r2SCAN meta-GGA gives a native Al interstitial in alpha-alumina (spin-polarized, total moment 0 μB at charge state +1 and 1 μB at charge state 0, not the lowest-energy structure but a metastable one at charge state +1) (remark: this method missed its lab check) an ε(+/0) − E_v of 6.21 eV and an E_c − ε(+/0) of 0.94 eV.
HISS gives a Ge substitutional next to a S substitutional in c-silicon (total magnetic moment 1 μB for q = +1 and 0 μB for q = 0) (remark: this method missed its lab check) an ε(+/0) − E_v of 1.30 eV and an E_c − ε(+/0) of 0.11 eV.
HSE06 hybrid DFT gives a Nb dopant on a Zn site in MgZn₃Se₄ in P4̄3m (alloy with an ordered atomic arrangement) (remark: less sure for a partly filled d or f shell; a charge may not be stable; the host's gap may be too narrow) an ε(3+/2+) − E_v of 0.07 eV and an E_c − ε(3+/2+) of 2.57 eV.
DD-RSH-CAM gives a P dopant on a Te site in Mg₃CdTe₄ in P4̄3m (alloy with an ordered atomic arrangement) (remark: spin-orbit coupling matters here, and is left out; a charge may not be stable; this method missed its lab check) an ε(3+/+) − E_v of 0.07 eV and an E_c − ε(3+/+) of 3.29 eV.
HSE06 hybrid DFT gives a Si substitutional next to a native C interstitial in cubic diamond (carbon) (lowest formation energy configuration for each q) an ε(0/2-) − E_v of 3.84 eV, a pressure coefficient of ε(0/-2) − E_V of 0 meV/GPa and a pressure coefficient of the depth of the (0/-2) charge transition level below the conduction band edge of 5 meV/GPa.
HSE06 hybrid DFT gives Al on Zr's site next to Ta on Hf's site in HfZrO4 in Pc (an ordered alloy, in its lowest form at each charge) (remark: its two charges lie on unlike sites or axes; not checked against measurements) an ε(-/2-) − E_v of 5.21 eV, a pressure coefficient of ε(-1/-2) − E_V of 40 meV/GPa and a pressure coefficient of the depth of the (-1/-2) charge transition level below the conduction band edge of -29 meV/GPa.
HSE06 hybrid DFT gives a C dopant on a N site next to a C dopant on a Si site in β-silicon nitride (lowest formation energy configuration for each q) (remark: its two charges lie on unlike sites or axes; not checked against measurements) an ε(0/-) − E_v of 2.26 eV, a pressure coefficient of ε(0/-1) − E_V of 38 meV/GPa and a pressure coefficient of the depth of the (0/-1) charge transition level below the conduction band edge of -24 meV/GPa.
DD-PBE0 on r2SCAN geometries gives an extra Ge atom in amorphous SiO₂ with one OH group per six Si (average of the lowest-energy sites of the cells) (remark: not checked against measurements; the glass is a bond-switching model) an ε(2+/0) − E_v of 5.00 eV.
r2SCAN with HSE06 band edges gives a K dopant on a Zr site in monoclinic zirconia in P2₁/c (remark: a charge may not be stable; the host's gap may be too narrow; the carriers probably lie mostly on the host's atoms) an ε(+/0) − E_v of 1.25 eV and an E_c − ε(+/0) of 3.96 eV.
r2SCAN meta-GGA gives oxygen interstitial (O_i) in amorphous In-Zn oxide with In:Zn = 2:1 (at a site where it rests at charge 0 as a peroxide ion, with O bonded to In at 2.16 Å, In at 2.36 Å, In at 2.43 Å, In at 2.57 Å, and O bonded to In at 2.20 Å, In at 2.31 Å) (remark: a learned potential made the glass; not checked against measurements, and a related check on crystals missed; one site in one model; includes a lasting rearrangement of the glass) an ε(0/2-) − E_v of 0.30 eV.
HSE06 hybrid DFT predicts that a N dopant on a P site next to a Si dopant on a Ga site in zinc-blende gallium phosphide in F4̄3m (lowest formation energy configuration for each q) (remark: not checked against measurements) has an ε(0/-) − E_v of 1.83 eV, a pressure coefficient of ε(0/-1) − E_V of 29 meV/GPa and a pressure coefficient of the depth of the (0/-1) charge transition level below the conduction band edge of -49 meV/GPa.
r2SCAN meta-GGA gives a S dopant on an O site next to an O vacancy in monoclinic gallium oxide (at O sites with 3 Ga neighbors (average 1.91 Å) and 4 Ga neighbors (average 2.01 Å), spin moment 0 μB in the +2 charge state and 1 μB in the +1 charge state, with the +1 charge state in a metastable structure) (remark: one charge is never the lowest (negative U); one charge would lose its carrier to a band; this method missed its lab check) an ε(2+/+) − E_v of 3.07 eV and an E_c − ε(2+/+) of -0.05 eV.
DD-RSH-CAM predicts that Au on Al's site in In3AlAs4 in P-43m (an ordered alloy) (remark: spin-orbit coupling matters here, and is left out; may be too deep; less sure for a partly filled d or f shell) has an ε(-/2-) − E_v of 0.81 eV and an E_c − ε(-/2-) of 0.35 eV.
r2SCAN with HSE06 band edges gives a B dopant on a P site in GaAl₃P₄ in P4̄3m (alloy with an ordered atomic arrangement) (remark: may be too deep; a charge may not be stable) an ε(+/0) − E_v of 0.08 eV and an E_c − ε(+/0) of 2.23 eV.
r2SCAN meta-GGA gives a Pt dopant on a Ti site in rutile titanium dioxide in P4₂/mnm (total magnetic moment 1 μB for q = -1 and 0 μB for q = -2) (remark: the spin is unsure; depends on the cell's size; this method missed its lab check) an ε(-/2-) − E_v of 2.13 eV and an E_c − ε(-/2-) of 0.08 eV.
HSE06 hybrid DFT predicts that a B dopant on an O site in MgZnO₂ in Pmc2₁ (ordered alloy structure, 2a position with a local environment of 2 Mg and 2 Zn, site–neighbour distances averaging 1.98 Å) (remark: an unsure finite-size correction; the host's gap may be too narrow) has an ε(5+/3+) − E_v of 1.50 eV and an E_c − ε(5+/3+) of 2.37 eV.
HSE06 + a hydrogenic model with r2SCAN's band mass gives Zn on Al's site in Ga3AlP4 in P-43m (an ordered alloy) (remark: not checked against measurements) an ε(0/-) − E_v of 0.08 eV and an E_c − ε(0/-) of 2.21 eV.
DD-r2SCAN predicts that a Ti dopant on a Hf site next to a N interstitial defect in m-hafnium oxide (spin-polarized, total moment 0 μB at charge state -1 and 1 μB at charge state -2, not the lowest-energy structure but a metastable one at charge state -2) (remark: one charge is never the lowest (negative U)) has an ε(-/2-) − E_v of 4.53 eV and an E_c − ε(-/2-) of 2.05 eV.
r2SCAN with HSE06 band edges predicts that a Pd dopant on a Ta site in B-tantalum pentoxide (remark: not converged with the cell's size; less sure for a partly filled d or f shell; the carriers may be the host's own; a charge may not be stable; the host's gap is unsure) has an ε(2+/+) − E_v of 0.59 eV and an E_c − ε(2+/+) of 4.15 eV.
HSE06 hybrid DFT predicts that a H dopant on an As site in luzonite Ga₃AlAs₄ in P4̄3m (alloy with an ordered atomic arrangement) has an ε(2+/0) − E_v of 0.69 eV, an E_c − ε(2+/0) of 0.98 eV, an ε(0/2-) − E_v of 1.20 eV and an E_c − ε(0/2-) of 0.47 eV.
DD-r2SCAN predicts that a C dopant on an Al site in wurtzite aluminum nitride in P6₃mc (spin-polarized, total moment 1 μB at charge state -2 and 0 μB at charge state -3, not the lowest-energy structure but a metastable one at charge state -2) (remark: one charge is never the lowest (negative U)) has an ε(2-/3-) − E_v of 5.21 eV and an E_c − ε(2-/3-) of 1.43 eV.
r2SCAN+rVV10 with HSE06 band edges + a polaron self-interaction correction predicts that a Ce dopant on a Bi site in alpha-bismuth selenide (remark: spin-orbit coupling matters here, and is left out; less sure for a partly filled d or f shell; this method missed its lab check) has an ε(+/0) − E_v of 0.15 eV and an E_c − ε(+/0) of 0.65 eV.
G0W0 from r2SCAN + r2SCAN relaxation energies gives a N interstitial defect in ferroelectric strontium bismuth tantalate (remark: a lower state may be missing; the host's gap is unsure; not converged with the cell's size; not checked against measurements) an ε(0/-) − E_v of 2.27 eV.
HSE06 hybrid DFT gives interstitial Mg in Zn4SeS3 in P-43m (an ordered alloy) (remark: a lower state may be missing; the guest may have taken a host atom's site; the host's gap may be too narrow; this method missed its lab check) an ε(2+/0) − E_v of 2.55 eV and an E_c − ε(2+/0) of 0.48 eV.
DD-RSH-CAM predicts that a Pt dopant on a Zn site in MgZn₇Se₈ in F4̄3m (ordered alloy, Wyckoff position 4b, coordinated by 4 Se at an average distance of 2.47 Å) (remark: spin-orbit coupling matters here, and is left out; less sure for a partly filled d or f shell) has an ε(+/0) − E_v of 0.89 eV, an E_c − ε(+/0) of 2.31 eV, an ε(0/-) − E_v of 1.97 eV and an E_c − ε(0/-) of 1.23 eV.
r2SCAN+rVV10 with HSE06 band edges gives Sc on Mo's site in 2H-MoSe2 in P63/mmc (remark: less sure for a partly filled d or f shell; a charge may not be stable; this method missed its lab check) an ε(2-/3-) − E_v of 1.31 eV and an E_c − ε(2-/3-) of 0.09 eV.
r2SCAN+rVV10 with HSE06 band edges gives a Ni interstitial defect in alpha-arsenic triselenide (remark: a lower state may be missing; less sure for a partly filled d or f shell; a charge may not be stable) an ε(2+/+) − E_v of 0.51 eV, an E_c − ε(2+/+) of 1.49 eV, an ε(+/0) − E_v of 0.73 eV, an E_c − ε(+/0) of 1.27 eV, an ε(0/2-) − E_v of 1.79 eV and an E_c − ε(0/2-) of 0.21 eV.
HSE06 hybrid DFT predicts that a Mg dopant on a Ga site next to a Mn dopant on a Ga site in hexagonal gallium nitride (lowest formation energy configuration for each q) (remark: not checked against measurements) has an ε(0/-) − E_v of 1.35 eV, a pressure coefficient of ε(0/-1) − E_V of 14 meV/GPa and a pressure coefficient of the depth of the (0/-1) charge transition level below the conduction band edge of 24 meV/GPa.
r2SCAN+rVV10 with HSE06 band edges predicts that a Sn dopant on a S site in Ge₄SeS₃ in P1̄ (ordered-alloy cell, site 2i, Ge coordination number 3, mean interatomic distance to these Ge atoms 2.43 Å) has an ε(+/0) − E_v of 0.32 eV and an E_c − ε(+/0) of 1.30 eV.
HSE06 hybrid DFT gives a C dopant on a Zn site in zinc-blende ZnS in F4̄3m (remark: the host's gap may be too narrow) an ε(2+/+) − E_v of 0.70 eV and an E_c − ε(2+/+) of 2.68 eV.
DD-RSH-CAM predicts that a Rh dopant on a B site in zinc-blende boron phosphide (remark: less sure for a partly filled d or f shell; a charge may not be stable; not converged with the cell's size) has an ε(2+/+) − E_v of 0.28 eV and an E_c − ε(2+/+) of 1.68 eV.
DD-r2SCAN predicts that a F dopant on an O site next to a Sr dopant on a La site in hexagonal lanthanum oxide in P3̄m1 (lowest formation energy configuration for each q) (remark: the pair may not be bound; its two charges lie on unlike sites or axes; not checked against measurements) has an ε(0/2-) − E_v of 5.67 eV, a pressure coefficient of ε(0/-2) − E_V of 11 meV/GPa and a pressure coefficient of the depth of the (0/-2) charge transition level below the conduction band edge of -8 meV/GPa.